Computed values

At the LAK on r2SCAN geometries level, an In atom (bonded to 5 O; 1.90 Å from the defect) at an O vacancy (charge +2; the missing O was bonded to 3 In; nearest metals In at 1.9 Å, In at 2.0 Å, In at 2.2 Å, In at 3.7 Å and In at 3.9 Å) in amorphous ternary oxide containing indium and zinc in a mole ratio of 5 to 1 (remark: such values missed their lab check, which had only other elements; a learned potential made the glass) shows a C_Q(¹¹⁵In) of -191 MHz. According to HSE06 on r2SCAN geometries, an In atom (bonded to 6 O; to 5 O without the defect; 2.57 Å from the defect) at interstitial H (charge +1; as a hydroxyl; nearest metals Ga at 2.5 Å, In at 2.6 Å, Ga at 2.6 Å, In at 2.6 Å and Ga at 2.7 Å) in amorphous ternary oxide containing indium and gallium in a mole ratio of 1 to 5 (remark: such values missed their lab check, which had only other elements; a learned potential made the glass) has a C_Q(¹¹⁵In) of 223 MHz. At the r²SCAN level, an In atom (bonded to 6 O; 2.59 Å from the defect) at an O vacancy holding two H (charge +2; as one H on metal and a hydroxyl; the missing O was bonded to 2 In and 2 Zn; nearest metals Zn at 1.9 Å, In at 2.1 Å, Zn at 2.6 Å, In at 3.0 Å and In at 3.6 Å) in amorphous ternary oxide containing indium and zinc in a mole ratio of 1 to 1 (remark: such values missed their lab check, which had only other elements; a learned potential made the glass) shows a C_Q(¹¹⁵In) of -218 MHz and a η (EFG) of 0.12. At the r²SCAN level, an In atom (bonded to 5 O; 2.87 Å from the defect) at interstitial H (charge +1; as a hydroxyl; nearest metals Ga at 2.5 Å, In at 2.9 Å, In at 2.9 Å, Ga at 3.0 Å and Ga at 3.2 Å) in amorphous ternary oxide containing indium and gallium in a mole ratio of 1 to 2 (remark: such values missed their lab check, which had only other elements; a learned potential made the glass; the structure isn't a minimum in HSE06) shows a C_Q(¹¹⁵In) of -219 MHz and a η (EFG) of 0.76. According to r²SCAN, an In atom (bonded to 6 O; 3.93 Å from the defect) at interstitial H (charge -1; as H on metal; nearest metals Ga at 1.6 Å, In at 2.3 Å, In at 3.0 Å, Ga at 3.4 Å and In at 3.5 Å) in amorphous In-Ga oxide (In:Ga = 3:1) (remark: such values missed their lab check, which had only other elements; a learned potential made the glass; usually not the lowest form at this charge; includes a lasting rearrangement of the glass) has a C_Q(¹¹⁵In) of 203 MHz and a η (EFG) of 0.74. According to LAK on r2SCAN geometries, an In atom (neighbours O at 2.05, 2.06, 2.19 and 2.48 Å; H at 1.82 Å; nearest metal In at 3.14 Å; 1.82 Å from the defect) at an O vacancy holding two H (charge +2; as one H on metal and a hydroxyl; the missing O was bonded to 4 In; nearest metals In at 2.0 Å, In at 2.3 Å, In at 2.4 Å, In at 2.9 Å and In at 4.0 Å) in glassy In2O3 (remark: such values missed their lab check, which had only other elements; a learned potential made the glass) has a C_Q(¹¹⁵In) of -280 MHz and a η (EFG) of 0.49. According to LAK on r2SCAN geometries, an In atom (bonded to 5 O; 2.06 Å from the defect) at an O vacancy (charge +2; the missing O was bonded to 1 In, 1 Ga and 1 Zn; nearest metals In at 2.1 Å, Ga at 2.1 Å, Zn at 2.4 Å, In at 3.2 Å and Ga at 3.3 Å) in amorphous 3:1:1 indium-gallium-zinc oxide (remark: such values missed their lab check, which had only other elements; a learned potential made the glass) has a C_Q(¹¹⁵In) of 133 MHz. According to HSE06 on r2SCAN geometries, an In atom (bonded to 4 O at 2.01 to 2.17 Å) in amorphous 1:1:4 indium-gallium-zinc oxide (non-defective cell, melt-quench realization 6) (remark: such values missed their lab check, which had only other elements; a learned potential made the glass) has a C_Q(¹¹⁵In) of 297 MHz. According to HSE06 on r2SCAN geometries, an In atom (bonded to 6 O; 3.79 Å from the defect) at an O vacancy with one H 2.1 Å away (charge -1; as H on metal; the missing O was bonded to 2 In and 1 Ga; the metals nearest to the vacant site are Ga at 1.6 Å, In at 2.0 Å, In at 2.2 Å, In at 3.7 Å and Ga at 3.7 Å) in amorphous ternary oxide containing indium and gallium in a mole ratio of 1 to 1 (remark: such values missed their lab check, which had only other elements; a learned potential made the glass; it may ionize in a larger cell; metals trap two of the electrons, and in HSE06 such forms are almost never as stable as charge +1; the sign means little, as η is near 1) has a C_Q(¹¹⁵In) of -207 MHz. According to r²SCAN, an In atom (bonded to 6 O; 3.08 Å from the defect) at interstitial H (charge +1; as a hydroxyl; nearest metals In at 2.7 Å, In at 2.8 Å, Zn at 2.8 Å, In at 2.9 Å and In at 3.1 Å) in amorphous ternary oxide containing indium and zinc in a mole ratio of 2 to 1 (remark: such values missed their lab check, which had only other elements; a learned potential made the glass) has a C_Q(¹¹⁵In) of 207 MHz and a η (EFG) of 0.63. At the r²SCAN level, an In atom (bonded to 5 O; to 6 O without the defect; 2.36 Å from the defect) at an O vacancy (charge 0; the missing O was bonded to 2 In and 2 Zn; nearest metals In at 1.3 Å, Zn at 2.1 Å, In at 2.4 Å, Zn at 3.1 Å and Zn at 3.1 Å) in amorphous 2:1:3 indium-gallium-zinc oxide (remark: such values missed their lab check, which had only other elements; a learned potential made the glass) shows a C_Q(¹¹⁵In) of 149 MHz and a η (EFG) of 0.64. At the r²SCAN level, an In atom (bonded to 5 O at 2.08 to 2.20 Å) in amorphous 3:2:1 indium-gallium-zinc oxide (non-defective cell, melt-quench realization 4) (remark: such values missed their lab check, which had only other elements; a learned potential made the glass) shows a C_Q(¹¹⁵In) of 156 MHz and a η (EFG) of 0.76. According to r²SCAN, an In atom (bonded to 5 O; to 6 O without the defect; 1.91 Å from the defect) at an O vacancy with one H 3.1 Å away (charge -1; as H on metal; the missing O was bonded to 4 In; the metals nearest to the vacant site are In at 1.7 Å, In at 1.9 Å, In at 2.2 Å, In at 3.1 Å and In at 3.7 Å) in amorphous In-Ga-Zn oxide (In:Ga:Zn = 10:1:1) (remark: such values missed their lab check, which had only other elements; a learned potential made the glass; it may ionize in a larger cell; metals trap two of the electrons, and in HSE06 such forms are almost never as stable as charge +1) has a C_Q(¹¹⁵In) of -247 MHz and a η (EFG) of 0.57. At the r²SCAN level, an In atom (bonded to 5 O at 2.09 to 2.22 Å) in amorphous ternary oxide containing indium and zinc in a mole ratio of 1 to 2 (non-defective cell, melt-quench realization 3) (remark: such values missed their lab check, which had only other elements; a learned potential made the glass) shows a C_Q(¹¹⁵In) of 113 MHz and a η (EFG) of 0.71. At the HSE06 on r2SCAN geometries level, an In atom (bonded to 4 O at 2.00 to 2.13 Å) in amorphous In-Ga-Zn oxide (In:Ga:Zn = 5:1:3) (defect-free, quenched sample 5) (remark: such values missed their lab check, which had only other elements; a learned potential made the glass) shows a C_Q(¹¹⁵In) of 205 MHz. According to r²SCAN, an In atom (bonded to 6 O at 2.09 to 2.40 Å) in amorphous ternary oxide containing indium and gallium in a mole ratio of 2 to 1 (non-defective cell, melt-quench realization 3) (remark: such values missed their lab check, which had only other elements; a learned potential made the glass) has a C_Q(¹¹⁵In) of -180 MHz and a η (EFG) of 0.30. At the HSE06 on r2SCAN geometries level, an In atom (bonded to 4 O; 2.56 Å from the defect) at interstitial H (charge +1; as a hydroxyl; nearest metals Zn at 2.4 Å, Ga at 2.5 Å, In at 2.6 Å, In at 2.8 Å and In at 2.9 Å) in amorphous 4:1:1 indium-gallium-zinc oxide (remark: such values missed their lab check, which had only other elements; a learned potential made the glass) shows a C_Q(¹¹⁵In) of -284 MHz. At the r²SCAN level, an In atom (bonded to 6 O at 2.04 to 2.37 Å) in amorphous 1:2:1 indium-gallium-zinc oxide (non-defective cell, melt-quench realization 8) (remark: such values missed their lab check, which had only other elements; a learned potential made the glass) shows a C_Q(¹¹⁵In) of -353 MHz and a η (EFG) of 0.70. At the LAK on r2SCAN geometries level, an In atom (bonded to 6 O; 3.33 Å from the defect) at two interstitial H from a split H2 (charge 0; as one H on metal and a hydroxyl; the metals nearest to either H are Zn at 1.6 Å, Ga at 2.4 Å, Zn at 2.5 Å, Ga at 2.6 Å and Zn at 2.7 Å) in low-density non-crystalline InGaZnO4 (mass density 5.53 g/cm³) (remark: such values missed their lab check, which had only other elements; a learned potential made the glass) shows a C_Q(¹¹⁵In) of 136 MHz. At the LAK on r2SCAN geometries level, an In atom (bonded to 5 O; 3.56 Å from the defect) at interstitial H (charge -1; as H on metal; nearest metals In at 1.8 Å, In at 2.1 Å, Ga at 2.7 Å, Ga at 2.8 Å and In at 3.2 Å) in amorphous 2:3:1 indium-gallium-zinc oxide (remark: such values missed their lab check, which had only other elements; a learned potential made the glass; the structure isn't a minimum in HSE06; usually not the lowest form at this charge; includes a lasting rearrangement of the glass) shows a C_Q(¹¹⁵In) of 205 MHz. According to HSE06 on r2SCAN geometries, an In atom (bonded to 5 O; to 6 O without the defect; 2.28 Å from the defect) at an O vacancy (charge +2; the missing O was bonded to 2 In and 1 Zn; nearest metals In at 2.3 Å, Zn at 2.6 Å, Zn at 2.8 Å, In at 2.9 Å and Zn at 3.2 Å) in amorphous In-Ga-Zn oxide (In:Ga:Zn = 2:1:2) (remark: such values missed their lab check, which had only other elements; a learned potential made the glass) has a C_Q(¹¹⁵In) of 260 MHz. According to r²SCAN, an In atom (bonded to 6 O; 3.39 Å from the defect) at interstitial H (charge +1; as a hydroxyl; nearest metals Ga at 2.3 Å, Zn at 2.3 Å, Ga at 2.4 Å, Ga at 2.5 Å and In at 2.8 Å) in amorphous In-Ga-Zn oxide (In:Ga:Zn = 1:4:1) (remark: such values missed their lab check, which had only other elements; a learned potential made the glass) has a C_Q(¹¹⁵In) of 128 MHz and a η (EFG) of 0.51. At the HSE06 on r2SCAN geometries level, an In atom (bonded to 5 O; to 6 O without the defect; 2.49 Å from the defect) at an O vacancy with one H 2.5 Å away (charge -1; as H on metal; the missing O was bonded to 2 In and 2 Zn; the metals nearest to the vacant site are In at 1.6 Å, In at 1.9 Å, In at 2.5 Å, Zn at 2.5 Å and Zn at 2.8 Å) in amorphous 5:1:6 indium-gallium-zinc oxide (remark: such values missed their lab check, which had only other elements; a learned potential made the glass; it may ionize in a larger cell; metals trap two of the electrons, and in HSE06 such forms are almost never as stable as charge +1; includes a lasting rearrangement of the glass; the sign means little, as η is near 1) shows a C_Q(¹¹⁵In) of 140 MHz. According to r²SCAN, an In atom (with a share of the trapped electrons; neighbours O at 2.10, 2.10, 2.21, 2.32 and 2.33 Å; nearest metal In at 2.89 Å; 2.29 Å from the defect) at an O vacancy (charge 0; the missing O was bonded to 3 In and 1 Zn; nearest metals In at 1.8 Å, Zn at 2.1 Å, In at 2.3 Å, In at 2.3 Å and Ga at 3.3 Å) in amorphous 2:1:1 indium-gallium-zinc oxide (remark: such values missed their lab check, which had only other elements; a learned potential made the glass) has a C_Q(¹¹⁵In) of 194 MHz and a η (EFG) of 0.72.